1. AgZnInSe₃ (Cm): HSE06 hybrid DFT calculated smallest direct gap 0.930 eV
2. SiTe2 (P21/c), sheet, 1 layer: r²SCAN+D3(BJ) calculated smallest direct gap 1.740 eV
3. Cs2VOF5 (I4mm), (100) surface, 12.4 Å film: N12-SX calculated smallest direct gap 4.567 eV
4. (112̄0) Mg₂Cd₃S₄Se surface (R3m), slab thickness = 4.1 Å: DFT-LDA calculated smallest direct gap 2.359 eV
5. (010) Ga₂SSeTe surface (Cm), slab thickness = 9.7 Å: HSE06 hybrid DFT calculated smallest direct gap 2.549 eV
6. (101̄0) MgO surface (P6₃mc), slab thickness = 11.3 Å: BEEF-vdW calculated smallest direct gap 1.868 eV; vs expt.: bulk MgO (rock-salt, Fm-3m): band gap = 7.8 eV (approximate)
7. BaYAgSe3 (Cmcm), (110) surface, 8.1 Å film: HSE06 hybrid DFT calculated smallest direct gap 2.842 eV
8. PbClI (P3m1): HSE12 calculated smallest direct gap 3.721 eV
9. AcTlSe₂ (R3̄m): OFR2 calculated smallest direct gap 2.066 eV
10. (110) VN surface (I4₁md), slab thickness = 4.7 Å: HISS calculated smallest direct gap 1.417 eV
11. (001) Ag₂TeO₃ surface (P2₁/c), slab thickness = 3.6 Å: HSE12s calculated smallest direct gap 3.813 eV
12. BaCaPb (P4/nmm), (100) surface, 10.5 Å film: N12-SX calculated smallest direct gap 0.394 eV